## ZnPdAg3 (Cm, no. 8)
GGA-PBEsol results
density of states within about 0.4 eV of the Fermi energy: 0.306 states/eV per atom

## Mn8Ge (I4/mmm, no. 139), -0.8% (001) biaxial strain
HSE results
volume per atom: 10.6 Å3/atom